Computed values

| crystal | system | theory | remark | result |
|---|---|---|---|---|
| bare Ti(0001) | ordered monolayer of the amine C8H19N (R-NH2 → RNH2*, R = octyl) | r2SCAN+rVV10 on rev-vdW-DF2 geometries | not checked against measurements; r2SCAN+rVV10's magnetism here may be an artefact; a small difference, which magnifies errors; at one density or more, without spin, though the layer may be magnetic | energy change per molecule added on taking the packing density from 3.85 to 4.49 per nm² (negative if energy is released) -1.5 eV; energy change per molecule added on taking the packing density from 4.49 to 5.39 per nm² (negative if energy is released) -0.7 eV |
| amorphous In-Ga oxide (In:Ga = 2:1) | O atom (bonded to 1 In and 2 Ga; 3.43 Å from the defect) at an O vacancy holding one H (charge +1; as H on metal; the missing O was bonded to 1 In and 2 Ga; nearest metals In at 1.6 Å, Ga at 1.9 Å, Ga at 3.2 Å, In at 3.2 Å and Ga at 3.3 Å) | DFT (r2SCAN) | not checked against measurements; a learned potential made the glass; includes a lasting rearrangement of the glass; without the cell's charged background, about 0.2 eV higher per unit of positive charge; with the core hole its sign may differ | initial-state chemical shift of the O 1s binding energy from its mean in the defect-free film -0.46 eV; ΔE$_B$(O 1s, initial state) with respect to the same site in the defect-free cell 0.05 eV |